PBEsol on HSE06 geometries gives a pair made of a B-on-Si substitution and an O-on-C substitution in 4H-carborundum (4H polytype, charge 0, spin 1/2, on the hexagonal site of C and the quasi-cubic site of Si, about Cs symmetry, nucleus: C with 4 Si at 1.88 to 1.92 Å, 4.41 Å from the atom with the most spin) an isotropic ¹³C hyperfine coupling constant of 24.3 MHz, an anisotropic ¹³C HFC A_aniso (A∥ = A_iso + 2A_aniso) of 1.06 MHz and a net unpaired spin inside the atomic Voronoi polyhedron of 0.014 electrons.